DFT results

According to r²SCAN, tetragonal Sc$_2$FeAlC (P4/mmm) has an elastic shear modulus of 78.6 GPa, a modulus of elasticity in tension of 191 GPa, a Poisson coefficient of 0.22, a ρ$_{calc}$ of 3.95 g/cc, a bulk modulus of elasticity of 112 GPa and a universal anisotropy of 0.74.
At the r²SCAN level, tetragonal Ca$_2$Ni$_4$InSi$_3$ (P$\bar{4}$m2) shows a number of 3p electrons per silicon atom in filled states of 3.3 and a mean energy of the filled silicon 3p states measured from the Fermi level of -3.32 eV.
According to r2SCAN shifted to the HSE06 gap, LiCaTa2O6F (Imma) has a refractive index n$_a$ at 589 nm of 1.97, a b-axis refractive index at 589 nm of 2.02 and a refractive index at 589 nm for light polarized along c of 1.99.
At the r2SCAN+rVV10 level, orthorhombic KPtPaSe$_3$ (Cmcm) shows a V$_{zz}$ at the K nucleus of -0.44 ×10²¹ V/m², an EFG asymmetry parameter η at the K site of 0.14, a magnitude of C$_Q$(K) of 0.644 MHz and a highest NQR transition frequency for K of 0.323 MHz.
According to r²SCAN, trigonal Ba$_2$H$_3$At (P$\bar{3}$m1) has a m$_h$* (ab plane) of 0.34 m_e and a c-axis hole effective mass of 16 m_e.
At the r²SCAN level, TiCrP (P-62m) shows a Curie point T$_c$ of 62 K, a mean-field transition temperature T$_{MF}$ of 68 K, a θ$_{CW}$ of 68 K and a total magnon bandwidth W$_{mag}$ of 171 meV.
According to r²SCAN, monoclinic Pd$_3$Bi$_2$Te$_2$ (C2/m) has a Pd 4d projected DOS at the Fermi level (states/eV per Pd atom) of 0.14, a Bi 6s projected DOS at the Fermi level (states/eV per Bi atom) of 0.014, a Bi 6p projected DOS at the Fermi level (states/eV per Bi atom) of 0.40, a Te 5s projected DOS at the Fermi level (states/eV per Te atom) of 0.008 and a Te 5p projected DOS at the Fermi level (states/eV per Te atom) of 0.26.
At the r²SCAN level, tetragonal SrPd$_4$SnAs$_2$ (P4/mmm) shows a bulk resistivity times mean free path along the axis where the product is largest of 23.1 ×10⁻¹⁶ Ω m².